Simulation summary

Calculations on monoclinic Rb2SrCd2S4 [C2/m] with PBEsol yield a relative permittivity ε_r (electronic contribution, averaged over directions) of 4.581 and a polarization-averaged long-wavelength refractive index of 2.140. Calculations on tetragonal CaYNO [P4/mmm] with r2SCAN yield a ΔH_f of -2.59 eV/atom. With LAK, we obtain for trigonal TaWMo2S8 [P3m1] (+1% biaxial strain in the (0001) plane) an electronic density of states near the Fermi level (within about 0.4 eV) of 0.175 states/eV per atom. Calculations on rhombohedral LaAuO2 [R-3m] (+1.5% biaxial strain in the (0001) plane) with HSE06 yield a strain perpendicular to the (0001) plane of -1.072 %.